First-principles data

r²SCAN predicts that Ba2NiIrGa6 (R-3m) has a CIE L* of 79, a redness (a*) of 1, a CIE b* of 0.00 and a chroma in the CIE L*a*b* colour space of 1.
r²SCAN gives Sr3Zn4Al4 (I-43m) a CIE L* of 82, a redness (a*) of -1, a CIE b* of 4 and a chroma in the CIE L*a*b* colour space of 4.
r²SCAN predicts that ThRe4P2 (Cmmm) has a CIE L* of 77, a redness (a*) of 1, a CIE b* of -4 and a chroma in the CIE L*a*b* colour space of 4.
r²SCAN predicts that V13Rh3 (Amm2) has a CIE L* of 82, a redness (a*) of 1, a CIE b* of 3 and a chroma in the CIE L*a*b* colour space of 3.
r²SCAN predicts that Ru2RhGa3 (Cmmm) has a CIE L* of 70, a redness (a*) of -5, a CIE b* of -3 and a chroma in the CIE L*a*b* colour space of 6.
r²SCAN gives La2Au6In (P-3m1) a CIE L* of 82, a redness (a*) of -3, a CIE b* of 7 and a chroma in the CIE L*a*b* colour space of 8.
r²SCAN predicts that ZrPt4In (Cmcm) has a CIE L* of 78, a redness (a*) of 2, a CIE b* of -2 and a chroma in the CIE L*a*b* colour space of 3.
r²SCAN predicts that Cr3RuN (Pm-3m) has a CIE L* of 83, a redness (a*) of 0.00, a CIE b* of 7 and a chroma in the CIE L*a*b* colour space of 7.
r²SCAN predicts that Mo3AuN (Pm-3m) has a CIE L* of 83, a redness (a*) of -4, a CIE b* of 4 and a chroma in the CIE L*a*b* colour space of 5.
r²SCAN gives CaRh3GaSi (P-6m2) a CIE L* of 84, a redness (a*) of -6, a CIE b* of 11 and a chroma in the CIE L*a*b* colour space of 12.
r²SCAN predicts that Y4NiPt3 (Pm) has a CIE L* of 76, a redness (a*) of 1, a CIE b* of 2 and a chroma in the CIE L*a*b* colour space of 2.
r²SCAN gives Ca3Zn2Sn (Cmmm) a CIE L* of 81, a redness (a*) of 0.00, a CIE b* of 8 and a chroma in the CIE L*a*b* colour space of 8.
r²SCAN gives SrAg3Al3 (P21/m) a CIE L* of 84, a redness (a*) of 0.00, a CIE b* of -1 and a chroma in the CIE L*a*b* colour space of 1.
r²SCAN gives MgPtAgIn (F-43m) a CIE L* of 73, a redness (a*) of 24, a CIE b* of -3 and a chroma in the CIE L*a*b* colour space of 24.
r²SCAN gives TaMoPt2 (P4/mmm) a CIE L* of 82, a redness (a*) of -1, a CIE b* of -1 and a chroma in the CIE L*a*b* colour space of 1.
r²SCAN gives cubic rhenium(VI) oxide a CIE L* of 77, a redness (a*) of 32, a CIE b* of 71 and a chroma in the CIE L*a*b* colour space of 77.
r²SCAN gives MgZn2Ga8 (C2/m) a CIE L* of 95, a redness (a*) of 0.00, a CIE b* of 0.00 and a chroma in the CIE L*a*b* colour space of 1.
r²SCAN predicts that Pd2CuSb (Fm-3m) has a CIE L* of 71, a redness (a*) of 0.00, a CIE b* of -3 and a chroma in the CIE L*a*b* colour space of 3.
r²SCAN predicts that Ca7Sn3N2 (Cmmm) has a CIE L* of 69, a redness (a*) of -1, a CIE b* of -1 and a chroma in the CIE L*a*b* colour space of 1.
r²SCAN gives Sc3RhIn3Ge2 (P-62m) a CIE L* of 76, a redness (a*) of 0.00, a CIE b* of -3 and a chroma in the CIE L*a*b* colour space of 3.
r²SCAN gives CaIrGe2 (Cmcm) a CIE L* of 74, a redness (a*) of 0.00, a CIE b* of 7 and a chroma in the CIE L*a*b* colour space of 7.
r²SCAN predicts that CeTiGe (I4/mmm) has a CIE L* of 74, a redness (a*) of 1, a CIE b* of 4 and a chroma in the CIE L*a*b* colour space of 4.
r²SCAN gives CoNiPt2 (Pmmm) a CIE L* of 86, a redness (a*) of 0.00, a CIE b* of 1 and a chroma in the CIE L*a*b* colour space of 1.
r²SCAN predicts that Nd2MgCu2 (P4/mbm) has a CIE L* of 78, a redness (a*) of 4, a CIE b* of 5 and a chroma in the CIE L*a*b* colour space of 6.